1. Cd4SSe2Te (P4/mmm): WC calculated band-gap energy 0.00 eV
2. GaAlPAs (P3m1), (0001) plane strained biaxially by -1.5%: DFT-PBEsol (remark: without LO-TO splitting) highest-frequency Γ mode without LO–TO splitting 434 cm⁻¹
3. Pd2SnS6 (C2/m), same cell size and shape as Pd2GeS6: HSE06+D3(BJ) calculated band-gap energy 1.17 eV
4. ScFe5 (P6/mmm), strained +1.5% in shear between [1-100] and [11-20]: DFT-r2SCAN density of states N(E) averaged over approximately E_F ± 0.2 eV 0.827 states/eV per atom, degree of spin polarisation around E_F -64.27 %, largest atomic spin magnetic moment 2.649 Bohr magnetons, E(ε) − E(0) 0.567 meV per atom, shear stress τ 0.867 GPa
5. In3Al2Sb3As2 (Cm), +1% biaxial strain in the (001) plane: DFT-HSE06 cell length a 14.70 Å, unit cell dimension b 4.429 Å, length of lattice vector c 10.68 Å, density 5.044 g/cm^3, average nearest-neighbor distance 2.597 Å, shortest In nearest-neighbour distance 2.662 Å
6. C9H8ClNO3 (P-1), at 1.5 GPa: DFT (LDA) electron effective mass 2.77 m₀
7. SrGaSiH (P3m1), -1.2% biaxial strain in the (10-10) plane: SOGGA (remark: doubtful: the gap is so narrow that the bands may be crossed or inverted) calculated band-gap energy 0.12 eV
8. ZrAl3-type Pd3In (I4/mmm), -0.5% biaxial strain in the (110) plane: DFT-r2SCAN calculated band-gap energy 0.00 eV
9. NbNi8 (I4/mmm): DFT-PBEsol formation energy from the elements -0.15 eV atom⁻¹
10. Fr2Bi3 (Fmmm): DFT-PBEsol cell length a 8.902 Å, unit cell dimension b 12.61 Å, length of lattice vector c 16.18 Å, density 7.847 g/cm^3, average nearest-neighbor distance 3.407 Å
11. CrTiSiC3 (P3m1), same cell size and shape as WTiSiC3: DFT-r2SCAN bulk modulus B 154 GPa
12. C10H10Cl2HgN6O2 (P-1), at 6 GPa: DFT (LDA) harmonic mean of the directional hole effective masses 1.310 m₀
13. TiRhCu2 (I4/mmm): LDA (VWN) density of states N(E) averaged over approximately E_F ± 0.2 eV 0.414 states/eV per atom, mean Fermi speed 3.827 10⁵ m/s
14. L10 CoPt, (001)-plane biaxial strain: -2.25%, cell clamped out of plane: PBEsol+DMFT maximum PM-phase persistent d-shell moment 1.020 Bohr magnetons, maximum instantaneous local moment of a d shell 1.704 Bohr magnetons, quasiparticle mass enhancement 2.304
15. Rh8Cu (I4/mmm): PET-OMat-S (machine-learned potential) (remark: without LO-TO splitting) highest-frequency Γ mode without LO–TO splitting 213 cm⁻¹
16. CuS (P6_3/mmc): WC (remark: doubtful: it includes the strain energy of another functional's geometry) energy relative to the C2/m phase 47.82 meV per atom
17. NaLaTl2I6 (R3): DFT-PBEsol calculated lowest direct bandgap 2.904 eV
18. HgS (P4_2/mnm): PET-OMat-S (machine-learned potential) energy relative to the P3m1 phase 18.12 meV per atom
19. Co2Au3In2Bi (Pmm2), at 12 GPa: DFT-r2SCAN magnetic moment per atom 0.36 μ_B/atom
20. SnTaNbTe6 (Cm): PBEsol+DMFT calculated band-gap energy 0.00 eV
21. CuYS2 (P-4m2): MGGAC median ħω of optical transitions 5.619 eV
22. Al6NP4As (P3m1), at 8 GPa: DFT-PBEsol strong-absorption edge at α = 10 × 10⁴ cm⁻¹ 3.321 eV, spectral reflectance at 589 nm 28.61 %, index of refraction n for 589 nm light 3.295, extinction coefficient κ (λ = 589 nm) 0.131, index of refraction n for 193 nm light 1.639, extinction coefficient κ (λ = 193 nm) 2.796
23. Au4Ag4Si (I4/mmm): MACE-MPA-0 (machine-learned potential) (remark: doubtful: it relaxed to a cell whose proportions differ from the given one's by over 8%) single-crystal elastic constant C44 33.80 GPa, ν_H 0.428, longitudinal sound speed in the polycrystalline material 3.061 km/s, isotropic aggregate V_S 1.085 km/s, elastic Debye temperature θ_D 140.9 K
24. Fe3Ni (Immm): PBEsol+SOC magnetic moment per atom 2.06 μ_B/atom